Calculated properties

* the aqueous cleavage of the Si-Ge bond of SiH2(OH)-GeH3 (a cluster model of SiGe) by F⁻, 3 further explicit waters, etchant at 1 mol/L, associative path: PBE0-D3(BJ)/SMD//B3LYP-D4 (remark: this method missed its lab check) reactant-complex free energy at 25 °C, referenced to the free reactants 19.6 kJ/mol, G_rel of the 1st intermediate (adduct, T = 25 °C, referenced to separated reactants) 34.8 kJ/mol, ΔG‡(TS2) with respect to the separated reactants for Si–Ge bond scission at 25 °C 37.3 kJ/mol, G(INT2) − G(separated reactants) at 25 °C (bond broken, new group on the center) 26.7 kJ/mol, G_rel of the 3rd TS (H transfer, T = 25 °C, zero at separated reactants) 27.7 kJ/mol, ΔG of the product complex vs. separated reactants (25 °C) -38.1 kJ/mol
* acid hydrolysis of the Si–C bond in Si(OH)2F-CH2SiH3 (a cluster model of SiC or SiCO) by H3O⁺ in aqueous solution, with 3 extra water molecules treated explicitly, 1 mol L⁻¹ etchant, direct pathway involving no adduct: PBE0-D3(BJ)/SMD//B3LYP-D4 (remark: this method missed its lab check; probably too high, as the hydronium must stay beside the bond) reactant-complex free energy at 25 °C, referenced to the free reactants 25.3 kJ/mol, free energy of activation for step 1 (hydrogen transfer) relative to the separate reactants at 25 °C 162.5 kJ/mol, G(intermediate) − G(separated reactants) with the bond still intact at 25 °C 156.8 kJ/mol, ΔG of the product complex vs. separated reactants (25 °C) -31.2 kJ/mol
* Al–O bond-breaking reaction between HF2⁻ and Al(OH)2(H2O)-OSi(OH)3 (aluminum silicate in the cluster approximation) under aqueous conditions, 3 additional explicit H₂O, etchant at 1 mol L⁻¹, path starting with binding of the new group at the metal center: DLPNO-CCSD(T)/CBS//B3LYP-D4 plus ωB97M-V/SMD solvation (remark: this method missed its lab check; includes the metal's uptake of water; the metal may hold too few waters; forms with a further bridge, which can be much lower, were left out) reactant-complex free energy at 25 °C, referenced to the free reactants -1.9 kJ/mol, activation free energy ΔG‡ from the isolated reactants to TS1 at 25 °C (H transfer with formation of the Al-F bond) 11.8 kJ/mol, G(first intermediate) − G(separated reactants) at 25 °C (intermediate with the bond intact and a new non-water group on the metal) -46.5 kJ/mol, G(TS2) − ΣG(isolated reactants) for the Al–F bond-forming step at 25 °C -21.8 kJ/mol, G_rel of intermediate 2 after coordination of a new non-water ligand to the metal and before bond cleavage (25 °C, reference: separated reactants) -89.0 kJ/mol, TS3 Gibbs energy vs. free reactants (3 H transfers, 25 °C) -19.2 kJ/mol
* the aqueous cleavage of the Si-Si bond of Si(SiH3)2(OH)-SiH3 (a cluster model of silicon) by acid hydrolysis with H3O⁺, 3 further explicit waters, etchant at 1 mol/L, direct path with no adduct: PBE0-D3(BJ)/SMD//B3LYP-D4 (remark: this method missed its lab check; probably too high, as the hydronium must stay beside the bond) reactant-complex free energy at 25 °C, referenced to the free reactants 21.7 kJ/mol, relative free energy of the TS (Si-O formation, Si-Si cleavage and 3 H transfers, separated reactants = 0, 25 °C) 159.8 kJ/mol, ΔG of the product complex vs. separated reactants (25 °C) -28.6 kJ/mol
* the aqueous cleavage of the Si-N bond of Si(NH2)2(OH)-NHSiH3 (a cluster model of silicon nitride) by acetic acid, 3 further explicit waters, etchant at 1 mol/L, associative path: LC-ωPBE-D3(BJ)/SMD//B3LYP-D4 (remark: this method missed its lab check) reactant-complex free energy at 25 °C, referenced to the free reactants 3.0 kJ/mol, Gibbs free energy of the first transition state (Si-O bond formation) relative to the separated reactants at 25 °C 36.5 kJ/mol, G_rel of the 1st intermediate (adduct, T = 25 °C, referenced to separated reactants) 3.8 kJ/mol, Gibbs free energy of the second transition state (H transfer) relative to the separated reactants at 25 °C 14.5 kJ/mol, Gibbs energy ΔG of the 2nd intermediate (addition complex) relative to the infinitely separated reactants at 25 °C -11.9 kJ/mol, Int3 adduct free energy vs. free reactants (25 °C) -45.1 kJ/mol
* oxidative attack of H2O2 together with HCl on the Si–Si bond of the silicon model cluster Si(SiH3)F2-SiH3 in water, stepwise oxidation mechanism, with 3 additional explicit waters, etchant as a preformed complex at 1 M: LC-ωPBE-D3(BJ)/SMD//B3LYP-D4 (remark: this method missed its lab check) reactant-complex free energy at 25 °C, referenced to the free reactants 20.4 kJ/mol, ΔG of the adduct intermediate with respect to the separate reactants at 25 °C 54.0 kJ/mol, TS2 free energy relative to the sum of the isolated reactants (Si-O forms as Si-Si and O-O break with H transfer, T = 25 °C) 92.7 kJ/mol, ΔG of the product complex vs. separated reactants (25 °C) -532.9 kJ/mol
* B–F bond-breaking reaction between [B(OH)2F-F]⁻ and OH⁻ in aqueous medium, 1 M etchant, +3 explicit H2O, dissociative route: DLPNO-CCSD(T)/CBS//B3LYP-D4 plus ωB97M-V/SMD solvation (remark: this method missed its lab check; continuum solvation is poor at so high a charge) reactant-complex free energy at 25 °C, referenced to the free reactants 32.8 kJ/mol, Gibbs energy of the first transition state relative to the separated reactants (B-F breaks, 25 °C) 70.9 kJ/mol, G_INT − ΣG(isolated reactants) at 25 °C for the bond-broken intermediate with the vacated site unoccupied 37.7 kJ/mol, Gibbs energy change from the separated reactants to transition state 2 (formation of the B–O bond accompanied by hydrogen transfer) at 25 °C 84.5 kJ/mol, ΔG of the product complex vs. separated reactants (25 °C) 2.0 kJ/mol
* the aqueous cleavage of the Si-C bond of Si(OH)2F-CH2SiH3 (a cluster model of SiC or SiCO) by F⁻, 3 further explicit waters, etchant at 1 mol/L, associative path: LC-ωPBE-D3(BJ)/SMD//B3LYP-D4 (remark: this method missed its lab check) reactant-complex free energy at 25 °C, referenced to the free reactants 21.1 kJ/mol, Gibbs free energy of the first transition state (Si-F bond formation) relative to the separated reactants at 25 °C 44.8 kJ/mol, ΔG of the adduct intermediate with respect to the separate reactants at 25 °C 27.6 kJ/mol, ΔG_TS2 relative to the free reactants (Si-C breaking with H transfer, T = 25 °C) 162.8 kJ/mol, ΔG of the product complex vs. separated reactants (25 °C) -65.7 kJ/mol
* aqueous Si(OH)3-H + H2O reaction (Si-H cleavage), associative route in pure H₂O, 3 explicit waters in addition to the reactants: PBE0-D3(BJ)/SMD//B3LYP-D4 (remark: this method missed its lab check) reactant-complex free energy at 25 °C, referenced to the free reactants 6.3 kJ/mol, Gibbs activation energy ΔG‡ of TS1 measured from the separate reactants (2 H transfers with formation of the Si-O bond, 25 °C) 81.2 kJ/mol, ΔG of the adduct intermediate with respect to the separate reactants at 25 °C 81.5 kJ/mol, free energy of the second transition state (Si–H bond breaking and hydrogen transfer) with respect to the isolated reactants at 25 °C 94.7 kJ/mol, ΔG of the product complex vs. separated reactants (25 °C) -67.3 kJ/mol
* the aqueous cleavage of the Ge-Cl bond of Ge(OH)3-Cl by acid hydrolysis with H3O⁺, 3 further explicit waters, etchant at 1 mol/L, associative path: ωB97M-V/C-PCM//B3LYP-D4 (remark: this method missed its lab check; probably too high, as the hydronium must stay beside the bond) reactant-complex free energy at 25 °C, referenced to the free reactants 32.8 kJ/mol, Gibbs free energy of the first transition state (Ge-O bond formation) relative to the separated reactants at 25 °C 47.3 kJ/mol, G_rel of the 1st intermediate (adduct, T = 25 °C, referenced to separated reactants) 48.8 kJ/mol, Gibbs energy ΔG of the 2nd intermediate (addition complex) relative to the infinitely separated reactants at 25 °C 81.7 kJ/mol, G_rel of the 3rd TS (Ge-Cl bond-breaking step, T = 25 °C, zero at isolated reactants) 89.4 kJ/mol, ΔG of the product complex vs. separated reactants (25 °C) 77.0 kJ/mol
* Ge(SiH3)3-H + HO2⁻ reaction (Ge-H oxidation in water, cluster model of SiGe), 3 additional explicit water molecules, 1 M etchant, single-step oxidation: LC-ωPBE-D3(BJ)/SMD//B3LYP-D4 (remark: this method missed its lab check) reactant-complex free energy at 25 °C, referenced to the free reactants 27.3 kJ/mol, free-energy barrier from the separated reactants for formation of the Ge–O and H–O bonds with cleavage of the Ge–H and O–O bonds at 25 °C 150.6 kJ/mol, ΔG of the product complex vs. separated reactants (25 °C) -328.7 kJ/mol
* aqueous cleavage of the B-O bond of [B(OH)2F-OSiH3]⁻ (a cluster model of borosilicate glass) by water (helped by H3PO4), 1 M etchant, +3 explicit H2O, dissociative route: PBE0-D3(BJ)/SMD//B3LYP-D4 (remark: this method missed its lab check) reactant-complex free energy at 25 °C, referenced to the free reactants -6.5 kJ/mol, Gibbs energy of the first transition state relative to the separated reactants (B-O breaks, 25 °C) 19.9 kJ/mol, G_INT − ΣG(isolated reactants) at 25 °C for the bond-broken intermediate with the vacated site unoccupied -11.4 kJ/mol, G(TS2) − ΣG(isolated reactants) for the B–O bond-forming step at 25 °C 21.5 kJ/mol, ΔG of the product complex vs. separated reactants (25 °C) -0.3 kJ/mol
* aqueous cleavage of the Si-Si bond of Si(OH)-Si at a corner of a ten-atom cage cut from silicon and capped with H, as on a (111) face (a cluster model of silicon) by HF, plus 3 explicit H2O, etchant conc. 1 M, proceeding associatively: ωB97M-V/SMD//B3LYP-D4 (remark: this method missed its lab check) reactant-complex free energy at 25 °C, referenced to the free reactants 20.0 kJ/mol, G_rel of the 1st intermediate (adduct, T = 25 °C, referenced to separated reactants) 60.5 kJ/mol, G(INT2) − G(separated reactants) at 25 °C (bond broken, new group on the center) 82.2 kJ/mol, TS3 Gibbs energy vs. free reactants (2 H transfers, 25 °C) 82.6 kJ/mol, ΔG of the product complex vs. separated reactants (25 °C) -68.6 kJ/mol
* aqueous acid attack by H3O⁺ on cluster-modeled SiCN (Si(NH2)3-NHCH3) with hydrolytic Si-N bond rupture, plus 3 explicit H2O, etchant conc. 1 M, proceeding associatively: ωB97M-V/SMD//B3LYP-D4 (remark: this method missed its lab check) reactant-complex free energy at 25 °C, referenced to the free reactants -34.3 kJ/mol, Gibbs free energy of the first transition state (Si-O bond formation) relative to the separated reactants at 25 °C -12.3 kJ/mol, G_rel of the 1st intermediate (adduct, T = 25 °C, referenced to separated reactants) -23.5 kJ/mol, Gibbs free energy of TS2 (3 H transfers) relative to the separated reactants at 25 °C -9.6 kJ/mol, Gibbs energy ΔG of the 2nd intermediate (addition complex) relative to the infinitely separated reactants at 25 °C -96.7 kJ/mol, G_rel of the 3rd TS (Si-N bond-breaking step, T = 25 °C, zero at isolated reactants) -55.1 kJ/mol
* aqueous-phase Si–C bond cleavage by H2O in Si(OH)3-CH2SiH3 (SiC or SiCO cluster model), direct mechanism in pure water, no adduct, 2 extra explicit H2O: PBE0-D3(BJ)/SMD//B3LYP-D4 (remark: this method missed its lab check) reactant-complex free energy at 25 °C, referenced to the free reactants 8.8 kJ/mol, Gibbs energy of the transition state relative to the separated reactants (Si-O forms, Si-C breaks and H transfer, 25 °C) 182.5 kJ/mol, ΔG of the product complex vs. separated reactants (25 °C) -65.9 kJ/mol
* breaking of the silicon-silicon bond in Si(OH)3-SiH3 (a molecular model of silicon) by the OH⁻ ion in water, plus 6 explicit H2O, etchant conc. 1 M, proceeding associatively: ωB97M-V/C-PCM//B3LYP-D4 (remark: this method missed its lab check) reactant-complex free energy at 25 °C, referenced to the free reactants -22.3 kJ/mol, activation free energy ΔG‡ from the isolated reactants to TS1 at 25 °C (H transfer with formation of the Si-O bond) 30.6 kJ/mol, G_rel of the 1st intermediate (adduct, T = 25 °C, referenced to separated reactants) 12.8 kJ/mol, relative Gibbs energy of TS2 (Si-Si cleavage, 25 °C, separated reactants = 0) 12.3 kJ/mol, G(INT2) − G(separated reactants) at 25 °C (bond broken, new group on the center) -30.1 kJ/mol, G_rel of the 3rd TS (H transfer, T = 25 °C, zero at separated reactants) -21.3 kJ/mol
* aqueous cleavage of the Zn-O bond of Zn(OH)(H2O)2-OZn(OH)(H2O)2 (a cluster model of an oxide of In, Ga, Zn or Sn, such as IGZO or ITO) by acetic acid, 3 additional explicit H₂O, etchant at 1 mol L⁻¹, path starting with binding of the new group at the metal center: PBE0-D3(BJ)/SMD//B3LYP-D4 (remark: this method missed its lab check; includes the metal's uptake of water; the metal may hold too few waters; forms with a further bridge, which can be much lower, were left out) reactant-complex free energy at 25 °C, referenced to the free reactants -35.3 kJ/mol, Gibbs free energy of the first transition state (Zn-O bond formation) relative to the separated reactants at 25 °C -30.8 kJ/mol, Gibbs free energy of the intermediate (bond intact, new non-water ligand on the metal) relative to the separated reactants at 25 °C -42.8 kJ/mol, ΔG‡(TS2) with respect to the separated reactants for Zn–O bond scission at 25 °C -18.9 kJ/mol, ΔG of the product complex vs. separated reactants (25 °C) -40.3 kJ/mol
* oxidation of the Ge–Si bond in the SiGe cluster model Ge(SiH3)(OH)2-SiH3 by Cl2 in aqueous solution, 3 additional explicit water molecules, 1 M etchant, single-step oxidation: PBE0-D3(BJ)/SMD//B3LYP-D4 (remark: this method missed its lab check) reactant-complex free energy at 25 °C, referenced to the free reactants 13.4 kJ/mol, free-energy barrier from the separated reactants for formation of the Ge–Cl and Si–Cl bonds with cleavage of the Ge–Si and Cl–Cl bonds at 25 °C 55.4 kJ/mol, ΔG of the product complex vs. separated reactants (25 °C) -348.3 kJ/mol
* reaction of HF with Ge(OH)3–OGeH3 (model compound for GeO2) that cleaves the Ge–O linkage in aqueous solution, plus 3 explicit H2O, etchant conc. 1 M, proceeding associatively: PBE0-D3(BJ)/SMD//B3LYP-D4 (remark: this method missed its lab check) reactant-complex free energy at 25 °C, referenced to the free reactants 11.7 kJ/mol, Gibbs activation energy ΔG‡ of TS1 measured from the separate reactants (2 H transfers with formation of the Ge-F bond, 25 °C) 44.9 kJ/mol, G_rel of the 1st intermediate (adduct, T = 25 °C, referenced to separated reactants) 20.1 kJ/mol, Gibbs energy ΔG of the 2nd intermediate (addition complex) relative to the infinitely separated reactants at 25 °C 12.8 kJ/mol, G_rel of the 3rd TS (Ge-O bond-breaking step, T = 25 °C, zero at isolated reactants) 26.8 kJ/mol, ΔG of the product complex vs. separated reactants (25 °C) 16.1 kJ/mol
* aqueous cleavage of the Si-O bond of Si(CH3)3-OSi(OH)3 (a cluster model of a silylated oxide or low-k film) by HF2⁻ with NH4⁺, 3 extra explicit H2O, [preassociated etchant] = 1 M, direct route, no adduct: LC-ωPBE-D3(BJ)/SMD//B3LYP-D4 (remark: this method missed its lab check) reactant-complex free energy at 25 °C, referenced to the free reactants 16.6 kJ/mol, free energy of activation (ΔG‡) measured from the separate reactants for Si-O bond rupture accompanied by Si-F bond formation and hydrogen transfer at 25 °C 81.5 kJ/mol, ΔG of the product complex vs. separated reactants (25 °C) 23.7 kJ/mol
* reaction of HF with Si(OH)2F–OSi(OH)3 (model compound for SiO2) that cleaves the Si–O linkage in aqueous solution, plus 3 explicit H2O, etchant conc. 1 M, proceeding associatively: PBE0-D3(BJ)/SMD//B3LYP-D4 (remark: this method missed its lab check) reactant-complex free energy at 25 °C, referenced to the free reactants 1.5 kJ/mol, Gibbs free energy of the first transition state (Si-F bond formation) relative to the separated reactants at 25 °C 35.2 kJ/mol, G_rel of the 1st intermediate (adduct, T = 25 °C, referenced to separated reactants) 15.7 kJ/mol, Gibbs free energy of the second transition state (H transfer) relative to the separated reactants at 25 °C 36.2 kJ/mol, Gibbs energy ΔG of the 2nd intermediate (addition complex) relative to the infinitely separated reactants at 25 °C 33.9 kJ/mol, G_rel of the 3rd TS (Si-O bond-breaking step, T = 25 °C, zero at isolated reactants) 42.0 kJ/mol
* Sn–O bond cleavage in Sn(OH)3-OSn(OH)2CH3 (tin-oxo photoresist cluster model) by H3PO4 in aqueous solution, 3 additional explicit H₂O, etchant at 1 mol L⁻¹, path starting with binding of the new group at the metal center: PBE0-D3(BJ)/SMD//B3LYP-D4 (remark: this method missed its lab check; includes the metal's uptake of water; the metal may hold too few waters; forms with a further bridge, which can be much lower, were left out) reactant-complex free energy at 25 °C, referenced to the free reactants -33.9 kJ/mol, Gibbs free energy of the first transition state (Sn-O bond formation) relative to the separated reactants at 25 °C -24.5 kJ/mol, Gibbs free energy of the intermediate (bond intact, new non-water ligand on the metal) relative to the separated reactants at 25 °C -78.1 kJ/mol, ΔG of the product complex vs. separated reactants (25 °C) -32.5 kJ/mol
* aqueous cleavage of the Ga-O bond of Ga(OH)2(H2O)-OSn(OH)3 (a cluster model of an oxide of In, Ga, Zn or Sn, such as IGZO or ITO) by water, neat H₂O, hydrolytic route, 3 added explicit H₂O: LC-ωPBE-D3(BJ)/SMD//B3LYP-D4 (remark: this method missed its lab check; includes the metal's uptake of water; the metal may hold too few waters; forms with a further bridge, which can be much lower, were left out) reactant-complex free energy at 25 °C, referenced to the free reactants -38.0 kJ/mol, ΔG(separated reactants → TS) at 25 °C for Ga–O rupture -10.4 kJ/mol, ΔG of the product complex vs. separated reactants (25 °C) -37.7 kJ/mol
* HO2⁻-mediated Si–H bond oxidation of the Si model cluster Si(SiH3)(OH)2–H in water, 3 extra explicit H2O, [etchant] = 1 M, multistep oxidation pathway: ωB97M-V/C-PCM//B3LYP-D4 (remark: this method missed its lab check) reactant-complex free energy at 25 °C, referenced to the free reactants -22.0 kJ/mol, Gibbs free energy of the first transition state (Si-O bond formation) relative to the separated reactants at 25 °C 7.4 kJ/mol, ΔG of the adduct intermediate with respect to the separate reactants at 25 °C -15.2 kJ/mol, G(TS2) − G(separated reactants) for H–O bond making, Si–H and O–O bond breaking and H transfer at 25 °C 37.2 kJ/mol, ΔG of the product complex vs. separated reactants (25 °C) -465.6 kJ/mol